Simulation summary

Ca2Ag4Zn3Al (space group P-4m2)
functional: r²SCAN
resistivity times mean free path along worst axis: 18.7 ×10⁻¹⁶ Ω m²

KCu(HSeO3)2Br (space group P2/c)
functional: r²SCAN+U
electrons per atom (filled shells, K 3p): 6.0
band centre from the valence band top (filled shells, K 3p): -11.58 eV
electrons per atom (filled shells, Cu 3d): 9.2
band centre from the valence band top (filled shells, Cu 3d): -3.62 eV
electrons per atom (filled shells, H 1s): 0.3
band centre from the valence band top (filled shells, H 1s): -6.71 eV

Ca2Pt4Si3Sb (space group P-4m2)
functional: r²SCAN
field gradient Vzz (Ca): 1.23 ×10²¹ V/m²
field gradient's asymmetry (Ca): 0.31
quadrupole coupling size (Ca): 1.22 MHz
highest NQR line (Ca): 0.258 MHz
field gradient Vzz (Sb): -17.7 ×10²¹ V/m²
field gradient's asymmetry (Sb): 0.00

Hg2In2PaI6 (space group C2/m)
functional: r²SCAN+rVV10 shifted to the HSE06 gap
calculated onset above band gap: 0.94 eV
onset of direct absorption at 10 per μm: 4.18 eV
direct absorption at 589 nm: 0.00 per μm
efficiency of an ideal solar cell 0.5 μm thick by direct absorption: 1.5 %

Zr2Pt (space group I4/mcm)
functional: r²SCAN
states at the Fermi level per eV per atom of its element (Zr 4d): 1.12
states at the Fermi level per eV per atom of its element (Pt 5d): 0.19

Au2InBi (space group R-3m)
functional: r²SCAN
absorption of a small sphere in water (400 to 700 nm): 9.2 μm²/μm³
absorption of a small sphere in water (700 to 1350 nm): 1.7 μm²/μm³

Y2Ag2TeSe3 (space group Cm)
functional: r²SCAN+rVV10
calculated least direct gap with spin-orbit coupling: 1.05 eV

Cd6TiO8 (space group Fm-3m)
functional: HSE
calculated band gap: 1.7 eV